DFT results

Compound & System & Method & Remark & Δμ per cell on adsorption (positive for positive end outward) [e Å] & Zero-point vibrational energy correction to E$_{ads}$ [eV] & ΔS$_{ads}$^harm at 250 °C, 1 bar [J/(mol K)] \\
\hline
amorphous Si3N4 with 4.3 NH2 and 4.3 NH per nm² & benzaldehyde adsorbed, 1.16 nm² cell & r2SCAN+rVV10 & one patch of a glass that a learned potential made; the slab has a lower form & -0.13 & 0.04 & -174 \\
dehydrated surface of amorphous SiO$_2$ bearing strained, exposed Si centers and 1.4 free OH groups per square nanometer & butanethiol adsorbed, cell footprint 1.45 nm² & r2SCAN+rVV10 & one patch of a glass that a learned potential made; the slab has a lower form & 0.61 & 0.07 & -192 \\